First-principles data

PBEsol ΔSCF on r²SCAN+rVV10 geometries predicts that a surface Ir atom (bonded to 9 Ir, and to N of the adsorbate; 0.1 Å above the adsorbate-free surface's top heavy atom; one of 2 alike) beside the adsorbed product of the step NH2* → NH* + H* (earlier: NH2 is adsorbed alone) on pristine iridium (111) substrate (coverage 0.98 per nm²) (remark: the product may have lower forms) has a core-level Ir 4f7/2 binding energy (from the Fermi level, calibrated to one measured line) of 60.63 eV and a core-level Ir 4f7/2 binding-energy shift (relative to the substrate's own line) of -0.18 eV.